{"formula": "LuAlB2O6", "sg": "R-3", "xc": "HSE06", "unit cell dimension a [Å]": 4.670, "length of lattice vector c [Å]": 15.11}
{"formula": "tetragonal AIS", "case": "chromium-for-indium substitution (Cr_In), on 1 of 10 sublattice sites", "xc": "r2SCAN", "unit cell dimension a [Å]": 5.896, "length of lattice vector c [Å]": 11.16, "mean distance between the dopant and its 4 nearest neighbours [Å]": 2.305, "relative change in mean atomic volume [%]": -1.543}